Formula  System  Theory  Remark  Result
bare (111)-oriented nickel surface  surface Ni atom (bonded to 9 Ni, and to O and C of the adsorbate; 0.1 Å above the adsorbate-free surface's top heavy atom) beside the adsorbed product of the step CoCp(CO)2 → Co(C5H5)(CO)* + CO*, coverage 1.20 per nm²  r²SCAN ΔSCF on r²SCAN+rVV10 geometries  its lab check passed, but had no case like this; its calibration, in a metal, may not carry over; the product may have lower forms; about the mean of a spin-split line  Ni 2p3/2 binding energy (referenced to the Fermi level, calibrated to one measured line) 852.06 eV
m-hafnia  Cu–Si complex (Cuᵢ–Si(Hf)), charge 0, spin 1/2, about C1 symmetry  DD-PBE0 on HSE06 geometries  -  total net spin on copper atoms 0.38 electrons; total net spin on hafnium atoms 0.03 electrons; total net spin on oxygen atoms 0.30 electrons; total net spin on silicon atoms 0.29 electrons